First-principles data

a free-standing (001) film of 6 cation layers cut from tetragonal (P42/nmc) ZrO2, indexed on a 3.6 × 3.6 × 5.2 Å cell, with 1 NH3 taken up on each face per 26 Å² cell by one-shot HSE06 on r2SCAN+rVV10 orbitals and geometries (remark: not checked against measurements) → energy of the crystal that it was cut from relative to the bulk monoclinic (P21/c) phase 96.6 meV per cation